First-principles data

Crystal & Space group & Case & Functional & Remark & Electron-phonon coupling constant λ & experimental value \\
\hline
Sr$_{2}$Rh$_{5}$B$_{4}$ & Fmmm & spin-orbit: if heavy & linear response in r2SCAN & - & 0.65 & - \\
Ti$_{3}$P$_{2}$Se & P6$_{3}$/mmc & - & linear response in r2SCAN & - & 0.30 & - \\
AlB2-type TaB$_{2}$ & - & - & linear response in r2SCAN & - & 1.12 & - \\
CoGe$_{2}$ & Fm$\bar{3}$m & spin-orbit: if heavy & linear response in r2SCAN & - & 0.56 & - \\
LaCu2P2 & I4/mmm & - & linear response in r2SCAN & - & 0.49 & - \\
La$_{6}$YCd & R32 & - & linear response in PBEsol & relaxed again into space group Fm-3m & 1.07 & - \\
Zr$_{4}$N$_{3}$H & R3m & - & linear response in r2SCAN & - & 0.39 & - \\
Ti$_{4}$VC$_{4}$ & C2/m & spin-orbit: if heavy & linear response in r2SCAN & - & 0.24 & - \\
Zr$_{3}$GeO & Cmcm & - & linear response in r2SCAN & - & 0.35 & - \\
Y$_{3}$MgO & Pm$\bar{3}$m & - & linear response in r2SCAN & - & 0.23 & - \\
Nb$_{4}$C$_{3}$O$_{2}$ & C2/m & - & linear response in r2SCAN & - & 0.58 & - \\
BaGe & Cmcm & spin-orbit: if heavy & linear response in r2SCAN & - & 0.18 & - \\
SrCu2Si & R-3m & - & linear response in r2SCAN & - & 0.33 & - \\
CaC$_{7}$ & Cmmm & spin-orbit: if heavy & linear response in r2SCAN & - & 1.04 & - \\
Ti2Nb2C3Cl2 & P-3m1 & spin-orbit: if heavy & linear response in r2SCAN & - & 0.77 & - \\
α-Ti & P63/mmc & - & linear response in r2SCAN & - & 0.56 & electron–phonon coupling constant 0.38 (empirical, from tunnelling, Tc and specific heat) \\